Computed values

compound & space group & method & result \\
\hline
orthorhombic Rb2PtSb2 & Cmcm & r2SCAN+rVV10 shifted to the HSE06 gap & refractive index along the a axis at 589 nm 2.79; b-axis refractive index at 589 nm 3.68; refractive index n in the crystallographic c direction at λ = 589 nm 4.05 \\
monoclinic C8H18Cu2I2N2 & P21/c & r2SCAN+rVV10 & E above hull 133 meV/atom; cohesive energy of the solid 4.04 eV atom⁻¹; crystal density 2.57 g/cm3; formation energy E_f calculated with spin–orbit coupling (SOC) -0.153 eV atom⁻¹ \\
monoclinic CaCu(SeO3)2 (calcium copper selenite) & C2/c & r2SCAN & hole effective mass along [010] 25 m_0 \\
hexagonal Y6RuGa2 & P-62m & r2SCAN & mean Bader effective charge QB of Y 1.35 e; mean Bader effective charge QB of Ru -3.39 e; mean Bader effective charge QB of Ga -2.36 e \\
AuSe4S2Cl2 & P-1 & r2SCAN+rVV10 & closest Se–S contact distance 2.20 angstrom; closest Au–Cl contact distance 2.44 angstrom \\
Sc6Pd5Bi & Immm & r2SCAN & partial DOS of Sc 3d states at EF per eV and Sc atom 0.59; partial DOS of Pd 4d states at EF per eV and Pd atom 0.17; partial DOS of Bi 6s states at EF per eV and Bi atom 0.019; partial DOS of Bi 6p states at EF per eV and Bi atom 0.19 \\
tetragonal CaRu2Ga2C & P4/mmm & r2SCAN & E_form -0.38 eV atom⁻¹ \\
tetragonal Ta3FeRu2 & P4/mmm & r2SCAN & E_form -0.29 eV atom⁻¹ \\
BiIn4SnS8 & R3m & r2SCAN+rVV10 & partial DOS of S 3p states at EF per eV and S atom 0.096 \\
tetragonal AgCuCdSiTe4 & I-4 & r2SCAN+rVV10 & Ag 4d electron count per atom (filled states) 9.9; barycentre of the filled part of the Ag 4d band referenced to the valence band edge Ev -4.14 eV; Cu 3d electron count per atom (filled states) 9.8; barycentre of the filled part of the Cu 3d band referenced to the valence band edge Ev -2.19 eV; Cd 4d electron count per atom (filled states) 10; barycentre of the filled part of the Cd 4d band referenced to the valence band edge Ev -9.01 eV \\
orthorhombic La2Mg5 & Ibam & r2SCAN & E_form -0.06 eV atom⁻¹ \\
monoclinic La10Y9S27 & C2/m & r2SCAN & closest Y–S contact distance 2.67 angstrom; closest La–S contact distance 2.88 angstrom \\